Calculated properties

| Compound | Case | Theory | Remark | Result |
|---|---|---|---|---|
| Cl on O's site in amorphous InGaZnO4 (cooled at 3 K/ps) | at an O site originally bonded to Zn at 1.98 Å, In at 2.15 Å, In at 2.17 Å, In at 2.19 Å, Fermi level at the conduction band minimum, against ½Cl2 and ½O2 | HSE06 (relaxed in HSE06) | a learned potential made the glass; not checked against measurements; one site in one model | formation energy at charge +1 2.09 eV |
| Ru(CH2CHCHCH2)(CO)_ads on ruthenium (0001) | - | r2SCAN+rVV10//rev-vdW-DF2 | the same calculation in rev-vdW-DF2 missed its lab check | E_form using solid Ru and CH4, H2O and H2 gases as references 4.75 eV |
| CCCHCHCCO_ads on molybdenum (111) | - | rev-vdW-DF2 | this method missed its lab check | formation energy relative to CH4(g), H2O(g) and H2(g) 4.41 eV |